{"formula": "polar orthorhombic hafnium(IV) oxide", "sg": "Pca21, orthorhombic", "case": "Ta(Hf)–C(O) complex, charge 0, spin 1/2, on the O site with 3 Hf at a mean 2.10 Å, about C1 symmetry, nucleus: Hf with 6 O at 2.04 to 2.27 Å and 1 C at 2.24 Å, 2.24 Å from the atom with the most spin", "xc": "HSE06", "remark": "hardly checked against measurements for such a metal; this charge is never the stable one; the electron may be partly the host's own; the isotropic part lacks core polarization", "¹⁷⁷Hf principal hyperfine coupling constant (smallest in magnitude) [MHz]": -9.82, "hafnium-177 hyperfine interaction tensor eigenvalue with the middle absolute value [MHz]": -12.2, "¹⁷⁷Hf HFC principal value A_ii (greatest in magnitude) [MHz]": -12.6}